DFT results

compound	symmetry	system	functional	remark	result
4-layer WS2 with AbA BcB CaC AbA stacking	-	stacking read from the bottom up, capitals denote anions, doped in a symmetric double-gate geometry, carrier temperature 300 K, ions clamped, steps taken as upper minus lower vacuum after extrapolating each to halfway between the outermost atomic planes	rev-vdW-DF2	the same calculation in r2SCAN+rVV10 missed its lab check	Δφ (3×10¹³ holes/cm²) -63.9 mV; Δφ (1×10¹³ holes/cm²) -128.9 mV; Δφ (0.3×10¹³ holes/cm²) -165.3 mV; potential step at zero carrier density -183.3 mV; potential step at an electron density of 0.3×10¹³ cm⁻² -156.3 mV; potential step at an electron density of 1×10¹³ cm⁻² -105.6 mV
β-silicon nitride	P63/m	titanium on the silicon site, total magnetization (μB): 0 for q = 0, 1 for q = -1	HISS	-	configuration-coordinate difference ΔQ between the q = 0 and q = -1 equilibrium geometries 0.98 amu^½ Å; largest shift in atomic position between the relaxed 0 and -1 charge states 0.09 Å
single Pd atom adsorbed on Si(111) with a monolayer of H (one atop each top-layer Si atom)	-	-	r²SCAN+rVV10	-	nearest-neighbor H distance at the saddle point of the minimum-barrier hop 2.18 Å; transition-state height above the clean surface's topmost atom, for the lowest-barrier hop -0.50 Å; abs(ms) of the adatom from Hirshfeld partitioning, saddle point of the lowest-barrier hop 0.00 μ_B
H3PO4-mediated Ge–O bond scission in the GeO2 model cluster GeCl(OH)2-OGeH3 in water	-	3 additional explicit water molecules, 1 M etchant, associative mechanism	PBE0-D3(BJ)/SMD//B3LYP-D4	this method missed its lab check; in ωB97M-V/SMD it lies below a neighboring minimum, so is no barrier from that side	free energy at 25 °C of the third activated complex (cleavage of the Ge-O bond) with the separated reactants taken as zero 25.2 kJ mol⁻¹